Simulation summary

Calculations on the boron-zirconium pair (B$_\text{Al}$–Zr$_\text{Al}$) in aluminum nitride (AlN) (charge 0, spin 1/2, about C1 symmetry, nucleus: Al with 4 N at 1.85 to 1.90 Å, 3.25 Å from the atom with the most spin) with PBEsol on HSE06 geometries (remark: the isotropic part lacks core polarization) yield an isotropic ²⁷Al HFCC of 37.9 MHz and a ²⁷Al anisotropic hyperfine constant b (A∥ = a + 2b) of 1.78 MHz.

Calculations on the gallium-hydrogen pair (Ga$_\text{Al}$–H$_\text{i}$) in α-alumina (charge 0, spin 1/2, about C3 symmetry, nucleus: Al with 6 O at 1.85 to 1.98 Å, 3.67 Å from the atom with the most spin, mean of 3 alike, the lower in isotropic coupling's size of 2 such) with DD-PBE0 on HSE06 geometries (remark: this charge is never the stable one; the isotropic part lacks core polarization) yield an isotropic ²⁷Al HFCC of 1.73 MHz and a ²⁷Al anisotropic hyperfine constant b (A∥ = a + 2b) of 0.56 MHz.

Calculations on the aluminum-tungsten pair (Al$_\text{Zr}$–W$_\text{Hf}$) in ordered Hf$_{0.5}$Zr$_{0.5}$O$_2$ (Pc) (polar orthorhombic phase, Hf and Zr in alternate (001) planes, charge -1, spin 1, about C1 symmetry, nucleus: Al with 6 O at 1.89 to 2.08 Å, part of the defect, 3.19 Å from the atom with the most spin) with DD-PBE0 on HSE06 geometries (remark: the isotropic part lacks core polarization) yield an isotropic ²⁷Al HFCC of 11.6 MHz and a ²⁷Al anisotropic hyperfine constant b (A∥ = a + 2b) of 0.75 MHz.